Computed values

Within r²SCAN, Ca2Rh4GeSb3 (P-4m2) is found to have an interband ε2 (3 eV) of 6.7 and an interband ε2 (5 eV) of 6.5.
Si<sub>2</sub>Te<sub>3</sub> (P-31m, no. 162) was studied in r2SCAN+rVV10, where its interband ε2 (3 eV) equals 19 and its interband ε2 (5 eV) equals 12.
Within r²SCAN, Yb<sub>2</sub>Pt<sub>2</sub>Pb (P4/mbm, no. 127) is found to have an interband ε2 (0.5 eV) of 84, an interband ε2 (0.75 eV) of 93, an interband ε2 (1 eV) of 42, an interband ε2 (1.25 eV) of 25, an interband ε2 (1.5 eV) of 24 and an interband ε2 (2 eV) of 18.
Within r²SCAN, MgAgZnAl (F-43m, no. 216) is found to have an interband ε2 (3 eV) of 7.5 and an interband ε2 (5 eV) of 1.9.
Within r²SCAN, CaRhAs<sub>2</sub> (I4/mmm, no. 139) is found to have an interband ε2 (3 eV) of 7.0 and an interband ε2 (5 eV) of 5.3.
Within r²SCAN, Tb<sub>2</sub>MnGa<sub>6</sub> (Fm-3m, no. 225) is found to have an interband ε2 (0.5 eV) of 32, an interband ε2 (0.75 eV) of 32, an interband ε2 (1 eV) of 26, an interband ε2 (1.25 eV) of 23, an interband ε2 (1.5 eV) of 24 and an interband ε2 (2 eV) of 26.
CaTaRh<sub>2</sub> (P4/mmm, no. 123) was studied in r²SCAN, where its interband ε2 (3 eV) equals 14 and its interband ε2 (5 eV) equals 13.
Within r²SCAN, Nb<sub>2</sub>W (I4/mmm, no. 139) is found to have an interband ε2 (0.5 eV) of 44, an interband ε2 (0.75 eV) of 48, an interband ε2 (1 eV) of 31, an interband ε2 (1.25 eV) of 24, an interband ε2 (1.5 eV) of 22 and an interband ε2 (2 eV) of 24.
Within r²SCAN, UNpNiOs (F-43m) is found to have an interband ε2 (3 eV) of 31 and an interband ε2 (5 eV) of 14.
CaPd2Bi (Pmmn) was studied in r²SCAN, where its interband ε2 (3 eV) equals 8.1 and its interband ε2 (5 eV) equals 7.2.
Within r²SCAN, MoNi6Sb (Pmm2) is found to have an interband ε2 (0.5 eV) of 65, an interband ε2 (0.75 eV) of 54, an interband ε2 (1 eV) of 43, an interband ε2 (1.25 eV) of 41, an interband ε2 (1.5 eV) of 44 and an interband ε2 (2 eV) of 35.
Within r²SCAN, Zr<sub>3</sub>Ru<sub>5</sub>Si<sub>2</sub> (P4/mbm, no. 127) is found to have an interband ε2 (0.5 eV) of 19, an interband ε2 (0.75 eV) of 18, an interband ε2 (1 eV) of 21, an interband ε2 (1.25 eV) of 22, an interband ε2 (1.5 eV) of 21 and an interband ε2 (2 eV) of 26.
Within r²SCAN, Ru<sub>2</sub>GaAs (P4/mmm, no. 123) is found to have an interband ε2 (3 eV) of 22 and an interband ε2 (5 eV) of 7.0.
Ba<sub>2</sub>NiSi<sub>3</sub> (Fmmm, no. 69) was studied in r²SCAN, where its interband ε2 (3 eV) equals 11 and its interband ε2 (5 eV) equals 8.1.
ScPd<sub>4</sub>Sn (C2/m, no. 12) was studied in r²SCAN, where its interband ε2 (3 eV) equals 13 and its interband ε2 (5 eV) equals 7.0.
Within r²SCAN, NbZn<sub>2</sub> Laves phase is found to have an interband ε2 (0.5 eV) of 71, an interband ε2 (0.75 eV) of 52, an interband ε2 (1 eV) of 48, an interband ε2 (1.25 eV) of 40, an interband ε2 (1.5 eV) of 33 and an interband ε2 (2 eV) of 20.